Computed values

[LAK on r2SCAN geometries] a-InGaZnO4 model prepared by cooling at 3 K/ps, O atom (bonded to 1 In and 2 Zn; 3.18 Å from the defect) at interstitial H (charge -1; as H on metal; nearest metals Zn at 1.7 Å, Ga at 1.8 Å, Ga at 3.0 Å, Zn at 3.3 Å and Ga at 3.3 Å) (remark: such values missed their lab check; a learned potential made the glass; usually not the lowest form at this charge; includes a lasting rearrangement of the glass): ¹⁷O NMR quadrupolar coupling parameter C_Q = 3.55 MHz
[LAK on r2SCAN geometries] a-InGaZnO (In:Ga:Zn = 2:1:2), O atom (bonded to 1 In and 2 Zn; 3.56 Å from the defect) at an O vacancy (charge 0; the missing O was bonded to 2 In and 2 Zn; nearest metals In at 2.0 Å, In at 2.2 Å, Zn at 2.6 Å, Zn at 3.1 Å and In at 3.7 Å) (remark: such values missed their lab check; a learned potential made the glass; it may ionize in a larger cell): ¹⁷O NMR quadrupolar coupling parameter C_Q = 3.92 MHz
[r2SCAN meta-GGA] amorphous In-Zn oxide (In:Zn = 1:1), O atom (bonded to 1 In and 3 Zn; to 1 In and 2 Zn without the defect; 3.71 Å from the defect) at interstitial H (charge -1; as H on metal; nearest metals Zn at 1.6 Å, In at 1.9 Å, Zn at 2.4 Å, Zn at 2.7 Å and In at 2.8 Å) (remark: such values missed their lab check; a learned potential made the glass; usually not the lowest form at this charge): ¹⁷O NMR quadrupolar coupling parameter C_Q = 3.15 MHz, EFG asymmetry parameter η = 0.38
[r2SCAN meta-GGA] amorphous In-Ga oxide (In:Ga = 3:1), O atom (neighbours Ga at 1.91 Å (which has 5 O), Ga at 1.92 Å (5 O), In at 2.13 Å (5 O); H at 2.28 Å; 2.28 Å from the defect) at interstitial H (charge -1; as H on metal; nearest metals In at 1.7 Å, Ga at 2.3 Å, In at 3.0 Å, Ga at 3.2 Å and Ga at 3.2 Å) (remark: such values missed their lab check; a learned potential made the glass; the structure isn't a minimum in HSE06; usually not the lowest form at this charge; includes a lasting rearrangement of the glass): ¹⁷O NMR quadrupolar coupling parameter C_Q = 6.30 MHz, EFG asymmetry parameter η = 0.27